Simulation summary

Calculations on the (010) surface plane of Ta3NbV intermetallic (C2/m) (film thickness 4.5 Å) with DFT (PBEsol) yield a DOS within ~0.2 eV of E_F of 1.463 states/eV per atom.
Calculations on the (10-11) surface plane of Co7Ni2 intermetallic (P-31m) (film thickness 9.4 Å) with r2SCAN meta-GGA yield a DOS within ~0.2 eV of E_F of 0.915 states/eV per atom, a near-E_F spin polarization of -66.87 % and a highest spin moment of any atom of 2.111 μ_B.
Calculations on the (001) surface plane of HfGaAl intermetallic (P4/nmm) (film thickness 14.0 Å) with MVS yield a DOS within ~0.2 eV of E_F of 0.438 states/eV per atom.
Calculations on the (100) surface plane of Rh8Co intermetallic (I4/mmm) (film thickness 8.0 Å) with DFT (PBEsol) (remark: not the ground state) yield a DOS within ~0.2 eV of E_F of 1.618 states/eV per atom, a near-E_F spin polarization of 7.47 % and a highest spin moment of any atom of 1.678 μ_B.
With DFT (PBEsol), we obtain for the (100) surface plane of YRuZn2 intermetallic (I4/mmm) (film thickness 6.0 Å) a DOS within ~0.2 eV of E_F of 0.928 states/eV per atom.
Calculations on the (10-10) surface of ScAgSn (P63mc) (3.9 Å film) with r2SCAN meta-GGA yield a DOS within ~0.2 eV of E_F of 1.012 states/eV per atom.
With HSE06 hybrid DFT, we obtain for the (11-20) surface plane of BaNiCu2 intermetallic (R-3m) (film thickness 4.2 Å) a DOS within ~0.2 eV of E_F of 0.472 states/eV per atom.
With DFT (PBEsol), we obtain for the (110) surface plane of MgTiAu4 intermetallic (P4/mmm) (film thickness 7.2 Å) a DOS within ~0.2 eV of E_F of 0.810 states/eV per atom.
Calculations on a (110)-oriented film of Mg2Rh intermetallic (approximately 11 Å thick, with In on the outermost Mg sites) with rMS-RPBEl yield a DOS within ~0.2 eV of E_F of 0.498 states/eV per atom.
Calculations on the (100) surface plane of yttrium cobalt antimonide (YCoSb2) (P4/nmm) (film thickness 8.5 Å) with HSE06 hybrid DFT yield a DOS within ~0.2 eV of E_F of 0.289 states/eV per atom, a near-E_F spin polarization of -16.33 % and a highest spin moment of any atom of 1.785 μ_B.
With DFT (PBEsol), we obtain for the (11-20) surface of GdPtP (P-6m2) (6.2 Å film) a DOS within ~0.2 eV of E_F of 0.429 states/eV per atom, a near-E_F spin polarization of -0.06 % and a highest spin moment of any atom of 6.942 μ_B.
With r2SCAN+rVV10, we obtain for the (001) surface plane of sodium rhodium fluoride (NaRhF6) (Fm-3m) (film thickness 12.5 Å) (remark: doubtful: the run may have ended in a false, metastable or unconverged electronic or spin state) a DOS within ~0.2 eV of E_F of 0.439 states/eV per atom and a near-E_F spin polarization of -100 %.
Calculations on the (10-10) surface of MgSc2Hf (R-3m) (5.5 Å film) with HSE06 hybrid DFT yield a DOS within ~0.2 eV of E_F of 0.913 states/eV per atom.
With r2SCAN meta-GGA, we obtain for La2Ni3 intermetallic (Cmce) a DOS within ~0.2 eV of E_F of 0.812 states/eV per atom.
Calculations on AlB2-type TaB2 (P6/mmm) with rev-vdW-DF2 yield a DOS within ~0.2 eV of E_F of 0.334 states/eV per atom and an average band velocity magnitude at E_F of 8.779 10⁵ m/s.
Calculations on a (001)-oriented film of Ni5GeAs2 (thickness: approx. 11 Å, indexing: ordered cell, substitution: Sb for outermost As) with r2SCAN meta-GGA yield a DOS within ~0.2 eV of E_F of 0.569 states/eV per atom.
With HSE06 hybrid DFT, we obtain for a (10-10)-oriented film of Ti2Rh3Cu intermetallic (film thickness ~7 Å, {211}-oriented with respect to the parent cubic axes, Mn in place of the outermost Cu) a DOS within ~0.2 eV of E_F of 0.411 states/eV per atom, a near-E_F spin polarization of 8.45 % and a highest spin moment of any atom of 4.422 μ_B.
Calculations on the (001) surface plane of niobium boride (Nb2B3) (Cmcm) (film thickness 7.8 Å) with vdW-DF-C09 yield a DOS within ~0.2 eV of E_F of 0.300 states/eV per atom.
With mBEEF, we obtain for the (101) surface plane of barium cobalt boride (BaCo2B2) (I4/mmm) (film thickness 13.7 Å) a DOS within ~0.2 eV of E_F of 0.409 states/eV per atom.
Calculations on the (100) surface plane of RuCoNi intermetallic (C2/m) (film thickness 20.9 Å) with HSE06 hybrid DFT yield a DOS within ~0.2 eV of E_F of 0.346 states/eV per atom, a near-E_F spin polarization of -15.85 % and a highest spin moment of any atom of 2.164 μ_B.
With HSE06 hybrid DFT, we obtain for the (100) surface plane of RuIr2Cu2Al4 intermetallic (I-4m2) (film thickness 8.1 Å) a DOS within ~0.2 eV of E_F of 0.342 states/eV per atom.
With DFT-LDA, we obtain for NpIrSn intermetallic (P-62m) a DOS within ~0.2 eV of E_F of 2.541 states/eV per atom, a near-E_F spin polarization of 86.65 % and a highest spin moment of any atom of 3.205 μ_B.
With WC, we obtain for the (100) surface plane of AuAg2In intermetallic (I-4m2) (film thickness 6.3 Å) a DOS within ~0.2 eV of E_F of 0.313 states/eV per atom.
Calculations on the (001) surface plane of barium strontium germanide (BaSrGe3) (Cmcm) (film thickness 6.3 Å) with HSE06 hybrid DFT yield a DOS within ~0.2 eV of E_F of 0.508 states/eV per atom.